AgAlSSe [Cc, #9], +1.5% biaxial strain in the (010) plane by DFT-PBE → directionally averaged hole effective mass (harmonic mean) 0.502 m0, strain energy 2.842 meV per atom, average in-plane normal stress (+ tensile, − compressive) 1.333 GPa
Y2ScGaN4 [R-3m], -4.5% uniaxial strain along [1-100], other dimensions held by DFT-PBEsol → directionally averaged hole effective mass (harmonic mean) 0.610 m0, strain energy 28.50 meV per atom, tension-positive uniaxial stress -17.06 GPa
In2Ga3AlN6 [Cm, #8], -1.5% biaxial strain in the (001) plane by DFT-PBEsol → directionally averaged hole effective mass (harmonic mean) 0.366 m0, strain energy 5.420 meV per atom, average in-plane normal stress (+ tensile, − compressive) -4.585 GPa
Sc8AlInN10 [P4/m, #83], +3% shear strain between [110] and [001] by DFT-PBEsol → directionally averaged hole effective mass (harmonic mean) 0.410 m0, strain energy 5.085 meV per atom, shear stress τ 4.892 GPa